Calculated properties

| compound | space group | functional | result |
|---|---|---|---|
| La8Al2Ge | No. 12 | r²SCAN | formation energy -0.34 eV/atom |
| SbSe2 | R-3m | rVV10 | density of states within about 0.2 eV of the Fermi level 0.718 states/eV per atom |